Within r2SCAN, wurtzite CdSe (P63mc) with Br on 6.25% of the Se sites (1.1×10²¹ cm⁻³) (periodic array of neutral dopants, at the undoped r2SCAN+rVV10 lattice, no spin-orbit coupling) (remark: not checked against measurements) is found to have a Fermi level position above the CBM of 1.456 eV. Within TASK on r2SCAN geometries, Si3Ge (P-4m2) doped with 1.9×10²⁰ cm⁻³ phosphorus (0.521% of the Si sites) (ordered alloy, periodic charge-neutral dopants, site bordering 4 Si, lattice of the undoped alloy from r2SCAN, site point group -42m, no spin-orbit coupling) (remark: not checked against measurements; another form is close in energy, and other methods may prefer it; the sampled k-points may miss some valleys) is found to have a Fermi level position above the CBM of 0.267 eV. InN (P63mc) with Si on 2.78% of the In sites (8.9×10²⁰ cm⁻³) (periodic array of neutral dopants, at the undoped r2SCAN lattice, no spin-orbit coupling) was studied in TASK on r2SCAN geometries (remark: not checked against measurements), where its EF − E_CBM of the pure host at equal electron concentration with a homogeneous compensating background charge equals 1.546 eV. InN (space group P6_3mc) doped with 8.9×10²⁰ cm⁻³ of Sn replacing 2.78% of the In atoms (non-SOC calculation, ordered array of neutral impurities, host at its undoped r2SCAN lattice constants) was studied in r2SCAN (remark: not checked against measurements), where its EF − E_CBM of the pure host at equal electron concentration with a homogeneous compensating background charge equals 1.585 eV. diamond (Fd-3m) with As on 3.12% of the C sites (5.5×10²¹ cm⁻³) (periodic array of neutral dopants, at the undoped r2SCAN lattice, no spin-orbit coupling) was studied in LAK on r2SCAN geometries (remark: not checked against measurements), where its EF − E_CBM of the pure host at equal electron concentration with a homogeneous compensating background charge equals 0.633 eV. Within r2SCAN, InSb:Si (F-43m, N_Si = 2.3×10²⁰ cm⁻³, 1.56% of In sites) (periodic impurity array (q = 0), undoped r2SCAN+rVV10 latt. params., w/o SOC) (remark: not checked against measurements) is found to have an EF relative to the CB edge (undoped host, rigid bands, equal number of added electrons) of 0.842 eV and an electronic density of states at EF from the undoped band structure, rigidly filled with the same number of conduction electrons of 1.9e+21 per eV per cm³. Within HSE06 on r2SCAN geometries, ZnO (hexagonal, P63mc) with 6.25% Ti occupancy on the Zn site (2.6×10²¹ cm⁻³) (neutral dopant superlattice, lattice fixed at the undoped r2SCAN value, Cs site, without SOC) (remark: not checked against measurements; another form is close in energy, and other methods may prefer it) is found to have an EF − E_CBM of the pure host at equal electron concentration with a homogeneous compensating background charge of 1.854 eV. AlAs:Te (F-43m, N_Te = 3.4×10²⁰ cm⁻³, 1.56% of As sites) (non-SOC calculation, ordered array of neutral impurities, host at its undoped r2SCAN lattice constants) was studied in r2SCAN (remark: not checked against measurements), where its Fermi level position above the CBM equals 0.212 eV. Within LAK on r2SCAN geometries, germanium-doped c-BN (F-43m) (Ge on 3.12% of B sites, 2.7×10²¹ Ge atoms per cm³) (non-SOC calculation, ordered array of neutral impurities, host at its undoped r2SCAN lattice constants) (remark: not checked against measurements) is found to have a Fermi level position above the CBM of 0.718 eV. the P-4m2 phase of GaAlAs2 in which tellurium substitutes for 6.25% of the arsenic atoms (1.4×10²¹ dopants per cm³) (ordered alloy, periodically repeated neutral dopants, lattice constants fixed at the undoped r2SCAN values, no SOC) was studied in r2SCAN (remark: not checked against measurements), where its EF relative to the CB edge (undoped host, rigid bands, equal number of added electrons) equals 0.552 eV and its electronic density of states at EF from the undoped band structure, rigidly filled with the same number of conduction electrons equals 7.2e+21 per eV per cm³. Within LAK on r2SCAN geometries, bulk ZnSe (F-43m) in which Cl substitutes for 6.25% of the Se (N_Cl = 1.4×10²¹ cm⁻³) (non-SOC calculation, ordered array of neutral impurities, host at its undoped r2SCAN lattice constants) (remark: not checked against measurements) is found to have an EF relative to the CB edge (undoped host, rigid bands, equal number of added electrons) of 1.238 eV and an electronic density of states at EF from the undoped band structure, rigidly filled with the same number of conduction electrons of 6.2e+21 per eV per cm³. Zn2SnO4 (P4122) with Sb on 25% of the Sn sites (3.1×10²¹ cm⁻³) (periodic array of neutral dopants, at the undoped r2SCAN lattice, no spin-orbit coupling) was studied in TASK on r2SCAN geometries (remark: not checked against measurements), where its EF − E_CBM of the pure host at equal electron concentration with a homogeneous compensating background charge equals 1.843 eV. Pmc2₁ MgZnO2 with an Mo-for-Zn substitution level of 3.12% (6.6×10²⁰ cm⁻³) (ordered alloy, periodic array of neutral dopants, at the undoped r2SCAN lattice, site symmetry 1, no spin-orbit coupling) was studied in LAK on r2SCAN geometries (remark: not checked against measurements; another form is close in energy, and other methods may prefer it), where its EF − E_CBM of the pure host at equal electron concentration with a homogeneous compensating background charge equals 0.741 eV. rhombohedral (R3m) InGaZnO4 in which 6.25% of the Zn is replaced by Sc ([Sc] = 7.7×10²⁰ cm⁻³) (gallium and zinc occupying different crystal layers, neutral dopant superlattice, r2SCAN cell parameters of the undoped host, SOC excluded) was studied in LAK on r2SCAN geometries (remark: not checked against measurements), where its Fermi level position above the CBM equals 0.953 eV. Zn2SnO4 (P4122) with Si on 6.25% of the Zn sites (1.5×10²¹ cm⁻³) (periodic array of neutral dopants, site beside 4 O, at the undoped r2SCAN lattice, site symmetry 2, no spin-orbit coupling) was studied in r2SCAN (remark: not checked against measurements; another form is close in energy, and other methods may prefer it), where its EF relative to the CB edge (undoped host, rigid bands, equal number of added electrons) equals 1.912 eV and its electronic density of states at EF from the undoped band structure, rigidly filled with the same number of conduction electrons equals 3.6e+21 per eV per cm³. Br-doped InGaZnO4 (R3m, 2.78% of O sites substituted, 1.4×10²¹ cm⁻³) (layered host with Ga and Zn in separate planes, neutral periodic dopants, site surrounded by 1 Ga and 3 Zn, undoped r2SCAN lattice kept, Wyckoff site symmetry m, no SOC) was studied in TASK on r2SCAN geometries (remark: not checked against measurements), where its EF relative to the CB edge (undoped host, rigid bands, equal number of added electrons) equals 1.249 eV and its electronic density of states at EF from the undoped band structure, rigidly filled with the same number of conduction electrons equals 2.1e+21 per eV per cm³. GaAlAs2 (P-4m2) with Si on 6.25% of the Al sites (6.8×10²⁰ cm⁻³) (ordered alloy, periodic array of neutral dopants, at the undoped r2SCAN lattice, no spin-orbit coupling) was studied in LAK on r2SCAN geometries (remark: not checked against measurements), where its EF relative to the CB edge (undoped host, rigid bands, equal number of added electrons) equals 0.391 eV and its electronic density of states at EF from the undoped band structure, rigidly filled with the same number of conduction electrons equals 5.3e+21 per eV per cm³. Within HSE06 on r2SCAN geometries, MgZnO2 (Pmc21) with In replacing 12.5% of the Mg atoms, i.e. 2.6×10²¹ In atoms per cm³ (ordered alloy, periodically repeated neutral dopants, lattice constants fixed at the undoped r2SCAN values, no SOC) (remark: not checked against measurements) is found to have an EF relative to the CB edge (undoped host, rigid bands, equal number of added electrons) of 1.589 eV and an electronic density of states at EF from the undoped band structure, rigidly filled with the same number of conduction electrons of 3.3e+21 per eV per cm³. α-Ga2O3 (R-3c) with Ce/(Ce+Ga) = 6.25% (2.6×10²¹ cm⁻³) (non-SOC calculation, ordered array of neutral impurities, host at its undoped r2SCAN lattice constants) was studied in LAK on r2SCAN geometries (remark: not checked against measurements; the band is ill-defined, so it's taken as rigid; dopant states pin the Fermi level, so the carrier count is an estimate), where its Fermi level position above the CBM equals 0.187 eV. Within r2SCAN, InSb:Te (F-43m, N_Te = 9.0×10²⁰ cm⁻³, 6.25% of Sb sites) (periodic impurity array (q = 0), undoped r2SCAN+rVV10 latt. params., w/o SOC) (remark: not checked against measurements; the sampled k-points may miss some valleys) is found to have an EF − E_CBM of the pure host at equal electron concentration with a homogeneous compensating background charge of 1.076 eV. Within r2SCAN, cubic ZnS (F-43m) with I on 1.56% of the S sites (4.0×10²⁰ cm⁻³) (periodic array of neutral dopants, at the undoped r2SCAN lattice, no spin-orbit coupling) (remark: not checked against measurements) is found to have an EF relative to the CB edge (undoped host, rigid bands, equal number of added electrons) of 0.732 eV and an electronic density of states at EF from the undoped band structure, rigidly filled with the same number of conduction electrons of 1.1e+21 per eV per cm³. Within r2SCAN, wurtzite CdSe, space group P6₃mc (No. 186), doped with Al at 2.78% of the Cd sites (4.9×10^20 cm^-3) (periodic impurity array (q = 0), undoped r2SCAN+rVV10 latt. params., w/o SOC) (remark: not checked against measurements) is found to have a Fermi level position above the CBM of 1.086 eV. CdTe:Br (F-43m, N_Br = 4.5×10²⁰ cm⁻³, 3.12% of Te sites) (periodic impurity array (q = 0), undoped r2SCAN+rVV10 latt. params., w/o SOC) was studied in LAK on r2SCAN geometries (remark: not checked against measurements; the Fermi level is uncertain; the sampled k-points may miss some valleys), where its Fermi level position above the CBM equals 0.926 eV. Within LAK on r2SCAN geometries, Zr-doped In2O3 (Ia-3, 4.8×10²⁰ cm⁻³, 1.56% of In sites substituted) (neutral dopant in a periodic supercell, site coordinated by 6 O, undoped r2SCAN lattice parameters, site symmetry 2, without SOC) (remark: not checked against measurements; another form is close in energy, and other methods may prefer it) is found to have an EF − E_CBM of the pure host at equal electron concentration with a homogeneous compensating background charge of 0.814 eV.